wurtzite Al₀.₇₅Sc₀.₂₅N doped with 12.5% Y on the cation sites, fully relaxed Al₃₀Sc₁₂Y₆N₄₈ supercell, one special quasi-random structure by r2SCAN (remark: the same calculation in r2SCAN+rVV10 missed its lab check) → in-plane optical dielectric constant (perpendicular to c) 5.10, ion-clamped dielectric constant parallel to c 5.32
CH₃O adsorbed on the Ru(0001) surface by rev-vdW-DF2 (remark: this method missed its lab check) → formation energy referenced to gas-phase CH₄, H₂O and H₂ 0.34 eV
hydrogen-free a-SiOC containing 9 at.% carbon (Si₄₂C₁₀O₆₄ cell), one N2 molecule by transition-state theory on PBE0-D3(BJ) on r²SCAN+rVV10 geometries (remark: not checked against measurements; the glass is a bond-switching model; for the intact gas, which may also react with the glass; uncertain by an order of magnitude or more; a real film may be far more permeable; in some cells the top is approximate, as no saddle converged) → log10 of the permeability coefficient in mol/(m·s·Pa) at infinite dilution and 25 °C, median over 5 simulation cells -26.4, log10 of the permeability coefficient in mol/(m·s·Pa) at infinite dilution and 200 °C, median over 5 simulation cells -22.2, log10 of the permeability coefficient in mol/(m·s·Pa) at infinite dilution and 400 °C, median over 5 simulation cells -20.0, log10 of the permeability coefficient in mol/(m·s·Pa) at infinite dilution and 900 °C, median over 5 simulation cells -17.6
β-Si₃N₄(0001) with surface densities of 6.0 NH₂/nm² and 6.0 NH/nm², etch step (*N)2SiF2 + H2(g) → (*N)SiHF2 + *NH (H2 breaking the Si-N back bond; once the site has reacted with 1 HF; the site also has a dative bond to *NH2), 1.50 nm² supercell by ωB97M-V//r²SCAN+rVV10 with a CCSD(T) cluster correction (remark: r2SCAN+rVV10 missed its lab check on barriers) → Ea from the adsorbed state 1.91 eV, ΔETS (relative to the separated reactants) 1.81 eV
amorphous Ta₂O₅ with 4.7 OH/nm², reaction C5H7O2* + H2O → Hacac + OH* at a full inhibitor layer of acetylacetone (enol) (bound by Hacac + OH* → C5H7O2* + H2O; 3.1 per nm²), surface cell area 1.27 nm² by ωB97M-V//r²SCAN+rVV10 (remark: r2SCAN+rVV10 missed its lab check on layers' densities and losses; one patch of a glass that a learned potential made; the slab has a lower form) → energy of the adsorbed products relative to the separated reactants -0.38 eV, E(separated products) − E(separated reactants) 1.25 eV, ΔEr for non-interacting reactants going to non-interacting products, with the surface annealed 1.07 eV, byproduct desorption energy, E_des 1.63 eV
uncovered W(100) substrate, one impact of a neutral 15 eV He atom, normal incidence, impact parameters 1.45 Å to top-layer W and 1.35 Å to W at depth 1.5 Å, slab at 0 K, depth measured from the topmost host atom, positive inward by r²SCAN molecular dynamics (remark: one trajectory, not a mean) → projectile dNN (t = 16.2 fs) 1.55 Å, projectile dNN (t = 19.6 fs) 1.47 Å, projectile dNN (t = 27.5 fs) 1.22 Å, projectile dNN (t = 45.3 fs) 1.68 Å, projectile dNN (t = 85.5 fs) 1.45 Å, projectile dNN (t = 164.5 fs) 1.80 Å
transition state of the gas-phase reaction MoOF4 + SiCl(OSiH3)3 → Mo(OSi(OSiH3)3)ClF4, singlet path; second reactant: a molecular model of a chloride; surface modeled: silica by ωB97X-D3(BJ) → absolute frequency of the imaginary mode 141 cm⁻¹, net Hirshfeld charge on the first reactant moiety 0.00 e
tetragonal ZrO₂ (P42/nmc) with Ce on 6.25% of cation sites in a layer-by-layer filling of adjacent cation planes normal to the polar phase's b axis, fully relaxed Zr₃₀Ce₂O₆₄ supercell by r2SCAN (remark: the same calculation in r2SCAN+rVV10 missed its lab check) → ΔE vs. Pca2_1 22.3 meV per formula unit
InGaZnO₄ in a low-density amorphous state at 5.24 g/cm³, Zn atom (bonded to 4 O; 2.35 Å from the defect) at interstitial H (charge +1; as a hydroxyl; nearest metals Zn at 2.4 Å, Zn at 2.4 Å, In at 2.7 Å, In at 2.7 Å and In at 2.7 Å) by r2SCAN (remark: such values missed their lab check; a learned potential made the glass) → electric quadrupole interaction constant C_Q(⁶⁷Zn) 21.3 MHz, quadrupolar asymmetry parameter ηQ 0.50
diamond cubic Si (#227), substitutional copper (CuSi), defect charge of -1 by HSE06 (remark: rough, as its electronic state depends on the k-points; the force constants are rough) → on-site spring constant k_min of copper in the most compliant direction 5.7 eV/Å², on-site IFC of Cu (intermediate axis) 9.8 eV/Å², largest eigenvalue of the on-site force-constant matrix of Cu 9.9 eV/Å²
SiOₓ glass (x = 1.75, simulated as Si₄₀O₇₀), one H2O molecule, most stable site in a single supercell, center 2.71 Å from the nearest unperturbed host atom, shortest guest–host distance d(H–O) = 2.06 Å by r²SCAN on r²SCAN+rVV10 geometries (remark: not checked against measurements; the glass is a bond-switching model) → ΔE_sol (free gas → dissolved state, negative if exothermic) -0.50 eV
H₂O₂ adsorbate on a clean NiSi(010) substrate, space group Pnma (No. 62, standard setting), b shortest, 0.89 intact molecules per nm² by r²SCAN+rVV10 (remark: the thin slab distorts; the surface is metastable, as it has a lower form; at best metastable, as a reacted form is lower in r2SCAN+rVV10) → net Bader charge of the adsorbate -0.24 e, work function shift upon adsorption 0.04 eV